Q: What does r²SCAN give for δ-WN?
A: The minimum optical phonon frequency ω$_{min}$ at the Γ point (imaginary modes negative) is 476.9 cm^-1.

Task: estimate the GGA-PBE result for NbSiC$_2$ (P6$_3$mc, No. 186).
Answer: minimum optical phonon frequency ω$_{min}$ at the Γ point (imaginary modes negative) 84.23 cm^-1

Task: estimate the PET-MAD-S 1.6 (machine-learned potential) result for PbCd$_4$S$_5$ (I4/mmm, No. 139).
Answer: minimum optical phonon frequency ω$_{min}$ at the Γ point (imaginary modes negative) 38.62 cm^-1

Task: estimate the GFN1-xTB (tight binding) result for W2Mo2S7Se (Pm).
Answer: minimum optical phonon frequency ω$_{min}$ at the Γ point (imaginary modes negative) 22.75 cm^-1

Task: estimate the GFN1-xTB (tight binding) result for ordered Si$_{0.5}$Ge$_{0.5}$ (Pmma, No. 51) ((100) in-plane biaxial strain of -3%, no out-of-plane cell relaxation).
Answer: minimum optical phonon frequency ω$_{min}$ at the Γ point (imaginary modes negative) 61.17 cm^-1

Q: What does GGA-PBE give for ordered Mg$_{0.8}$Zn$_{0.2}$O (R-3m, No. 166)?
A: The minimum optical phonon frequency ω$_{min}$ at the Γ point (imaginary modes negative) is 102.6 cm^-1.

Task: estimate the revPBE result for MgSnN$_2$ (P3m1, No. 156).
Answer: minimum optical phonon frequency ω$_{min}$ at the Γ point (imaginary modes negative) 130.3 cm^-1

Task: estimate the GGA-PBEsol result for ordered InTe$_{0.5}$S$_{0.5}$ (Fmmm, No. 69).
Answer: minimum optical phonon frequency ω$_{min}$ at the Γ point (imaginary modes negative) -41.35 cm^-1

Q: What does r²SCAN give for YScSi2O7 (C2) (+3.6% biaxial strain in the (001) plane)?
A: The minimum optical phonon frequency ω$_{min}$ at the Γ point (imaginary modes negative) is 108.7 cm^-1, the ε$_∞$ (isotropic average) is 3.231 and the polarization-averaged long-wavelength refractive index is 1.798.

Q: What does PET-OMat-S (machine-learned potential) give for ordered Ge$_{1.5}$Sn$_{1.5}$N$_4$ (P-6, No. 174)?
A: The minimum optical phonon frequency ω$_{min}$ at the Γ point (imaginary modes negative) is -145.4 cm^-1.

Task: estimate the SevenNet-l3i5+D3(BJ) (machine-learned potential) result for AgLiTaNbO$_6$ (R3, No. 146).
Answer: minimum optical phonon frequency ω$_{min}$ at the Γ point (imaginary modes negative) 80.13 cm^-1

Task: estimate the PET-OMat-S (machine-learned potential) result for Co$_6$SnGeC$_2$ (P4/mmm, No. 123).
Answer: minimum optical phonon frequency ω$_{min}$ at the Γ point (imaginary modes negative) -68.71 cm^-1

Q: What does MACE-MPA-0 (machine-learned potential) give for an ultrathin sheet of Sn$_2$GeCdO$_4$?
A: The minimum optical phonon frequency ω$_{min}$ at the Γ point (imaginary modes negative) is -162.6 cm^-1.

Q: What does PET-MAD-S 1.6 (machine-learned potential) give for ordered CuGa$_{1.5}$Al$_{1.5}$ (P-4m2, No. 115)?
A: The minimum optical phonon frequency ω$_{min}$ at the Γ point (imaginary modes negative) is 17.68 cm^-1.

Task: estimate the SevenNet-l3i5 (machine-learned potential) result for Ba$_3$Hf$_3$Al$_2$As$_2$ (P-4m2, No. 115).
Answer: minimum optical phonon frequency ω$_{min}$ at the Γ point (imaginary modes negative) -61.85 cm^-1

Task: estimate the GGA-PBE result for NaNO2 (Imm2) (+1.6% uniaxial strain along [010], other dimensions held).
Answer: minimum optical phonon frequency ω$_{min}$ at the Γ point (imaginary modes negative) 115.8 cm^-1

Q: What does PET-OMAD-S (machine-learned potential) give for InGaPSb (R3m) (-1.5% biaxial strain in the (0001) plane, other dimensions held)?
A: The minimum optical phonon frequency ω$_{min}$ at the Γ point (imaginary modes negative) is 31.31 cm^-1.

Task: estimate the PET-MAD-S 1.6 (machine-learned potential) result for hexagonal-diamond Ge (P6$_3$/mmc, No. 194) (at p = 4.5 GPa).
Answer: minimum optical phonon frequency ω$_{min}$ at the Γ point (imaginary modes negative) 56.93 cm^-1

Q: What does GGA-PBEsol give for Sr$_2$HfSnO$_6$ (I4/m, No. 87)?
A: The minimum optical phonon frequency ω$_{min}$ at the Γ point (imaginary modes negative) is -72.18 cm^-1, the ε$_∞$ (isotropic average) is 4.264, the polarization-averaged long-wavelength refractive index is 2.065 and the refractive index difference n$_e$ − n$_o$ is 0.031.

Task: estimate the Stillinger-Weber (force field) result for Hg$_2$Zn$_4$Se$_3$Te$_3$ (P3m1, No. 156) ([11-20]–[0001] shear strain: +2.25%).
Answer: minimum optical phonon frequency ω$_{min}$ at the Γ point (imaginary modes negative) 25.10 cm^-1

Task: estimate the PW91 result for Al2NP (P3m1) (+2.4% uniaxial strain along [1-100]) (remark: doubtful: the k-mesh, or the interpolation on it, may be too coarse).
Answer: minimum optical phonon frequency ω$_{min}$ at the Γ point (imaginary modes negative) 147.1 cm^-1

Q: What does GGA-PBE give for Ga$_2$InN$_3$ (Immm, No. 71) (same cell size and shape as Sc$_2$InN$_3$)?
A: The minimum optical phonon frequency ω$_{min}$ at the Γ point (imaginary modes negative) is -293.8 cm^-1.

Q: What does PBEsol+U+D3(BJ) give for MgSnO2 (P4mm) (at 2 GPa)?
A: The minimum optical phonon frequency ω$_{min}$ at the Γ point (imaginary modes negative) is 206.2 cm^-1.

Task: estimate the GGA-PBE result for ordered Sn$_{0.5}$Si$_{0.5}$O$_2$ (C222$_1$, No. 20) ([100] axis strained by +2.4%, remaining dimensions unchanged).
Answer: minimum optical phonon frequency ω$_{min}$ at the Γ point (imaginary modes negative) 43.18 cm^-1, ε$_∞$ (isotropic average) 2.676 and polarization-averaged long-wavelength refractive index 1.636

Task: estimate the TPSS result for C40 CrSi$_2$ (at p = 4.5 GPa).
Answer: minimum optical phonon frequency ω$_{min}$ at the Γ point (imaginary modes negative) 207.9 cm^-1

Task: estimate the RPBE result for cubic GaAs ([110] axis strained by +3%, remaining dimensions unchanged).
Answer: minimum optical phonon frequency ω$_{min}$ at the Γ point (imaginary modes negative) 230.4 cm^-1

Task: estimate the PET-MAD-S 1.6 (machine-learned potential) result for HfGeO$_4$ (Cmmm, No. 65).
Answer: minimum optical phonon frequency ω$_{min}$ at the Γ point (imaginary modes negative) 144.9 cm^-1

Task: estimate the PET-OMAD-S (machine-learned potential) result for YSc$_3$In$_3$N$_7$ (R3m, No. 160).
Answer: minimum optical phonon frequency ω$_{min}$ at the Γ point (imaginary modes negative) 62.34 cm^-1

Q: What does MACE-MPA-0 (machine-learned potential) give for MgAuP (Pnma, No. 62)?
A: The minimum optical phonon frequency ω$_{min}$ at the Γ point (imaginary modes negative) is -28.47 cm^-1.

Task: estimate the rev-vdW-DF2 result for GeSSe (P3m1).
Answer: minimum optical phonon frequency ω$_{min}$ at the Γ point (imaginary modes negative) 121.8 cm^-1

Q: What does PET-OMat-S (machine-learned potential) give for MgAl (R-3m, No. 166)?
A: The minimum optical phonon frequency ω$_{min}$ at the Γ point (imaginary modes negative) is 143.5 cm^-1.

Q: What does GGA-PBE give for TiAs (Fm-3m, No. 225) (-1.5% biaxial strain parallel to (001))?
A: The minimum optical phonon frequency ω$_{min}$ at the Γ point (imaginary modes negative) is 250.0 cm^-1.